Simulation summary

Sr2C2S in Cmme, #67 / HSE06 / theoretical energy gap 2.76 eV